First-principles data

hexagonal gold aluminum sulfide AuAlS2 (space group No. 194)
functional: r2SCAN
effective hole mass parallel to the ab plane: 0.76 m0
c-axis hole mass mh,c: 0.65 m0

cubic intermetallic MgHfIrGa (space group No. 216)
functional: r2SCAN
second-order elastic constant C11: 168 GPa
second-order elastic constant C12: 132 GPa
second-order elastic constant C44: 79.0 GPa

MnFe3Co8Ga4 (space group R-3m)
functional: r2SCAN
K0: 198 GPa

orthorhombic intermetallic Ni2Cu2Zn3 (space group No. 65)
functional: r2SCAN
width of the hyperbolic region: 0.00 eV
mean imaginary part of the interband dielectric function from 800 to 2500 nm: 25